Within r2SCAN + spin-orbit coupling, Cs4GaBr7 (C2) is found to have a spin splitting of the valence band of 3 meV and a conduction band spin-splitting energy of 0.00 meV.
Within r2SCAN + spin-orbit coupling, CaAt2 (P-3m1) is found to have a spin splitting of the valence band of 0.00 meV, a spin-splitting coefficient α_VB of 0.00 eV Å, a conduction band spin-splitting energy of 0.00 meV and a conduction-band spin-splitting coefficient α of 0.00 eV Å.
Within r2SCAN + spin-orbit coupling, SrO2 (Immm) is found to have a spin splitting of the valence band of 0.00 meV, a spin-splitting coefficient α_VB of 0.00 eV Å, a conduction band spin-splitting energy of 0.00 meV and a conduction-band spin-splitting coefficient α of 0.00 eV Å.
Within r2SCAN + spin-orbit coupling, YH3 (P63cm) is found to have a spin splitting of the valence band of 0.00 meV and a conduction band spin-splitting energy of 0.00 meV.
Within r2SCAN + spin-orbit coupling, CaAu2O4 (I4_1/a) is found to have a spin splitting of the valence band of 0.00 meV, a spin-splitting coefficient α_VB of 0.00 eV Å, a conduction band spin-splitting energy of 0.00 meV and a conduction-band spin-splitting coefficient α of 0.00 eV Å.
Within r2SCAN + spin-orbit coupling, Ca2CdTeO6 (P2_1/c) is found to have a spin splitting of the valence band of 0.00 meV, a spin-splitting coefficient α_VB of 0.00 eV Å, a conduction band spin-splitting energy of 0.00 meV and a conduction-band spin-splitting coefficient α of 0.00 eV Å.
Within r2SCAN + spin-orbit coupling, C10H14O2 (Cc) is found to have a spin splitting of the valence band of 0.00 meV and a conduction band spin-splitting energy of 0.00 meV.
RbHPO3F (P2_1/c) was studied in r2SCAN + spin-orbit coupling, where its spin splitting of the valence band equals 0.00 meV, its spin-splitting coefficient α_VB equals 0.00 eV Å, its conduction band spin-splitting energy equals 0.00 meV and its conduction-band spin-splitting coefficient α equals 0.00 eV Å.
Within r2SCAN + spin-orbit coupling, C18H16O5S (P-1) is found to have a spin splitting of the valence band of 0.00 meV, a spin-splitting coefficient α_VB of 0.00 eV Å, a conduction band spin-splitting energy of 0.00 meV and a conduction-band spin-splitting coefficient α of 0.00 eV Å.
Within r2SCAN + spin-orbit coupling, Na2MgSiSe4 (I-4) is found to have a spin splitting of the valence band of 62 meV, a spin-splitting coefficient α_VB of 0.07 eV Å and a conduction band spin-splitting energy of 0.00 meV.
Within r2SCAN + spin-orbit coupling, NaPbScF6 (P-31c) is found to have a spin splitting of the valence band of 0.00 meV, a spin-splitting coefficient α_VB of 0.00 eV Å, a conduction band spin-splitting energy of 0.00 meV and a conduction-band spin-splitting coefficient α of 0.00 eV Å.
rhombohedral AgTaO3 (R3c) was studied in r2SCAN + spin-orbit coupling, where its spin splitting of the valence band equals 10 meV, its conduction band spin-splitting energy equals 0.00 meV and its conduction-band spin-splitting coefficient α equals 0.15 eV Å.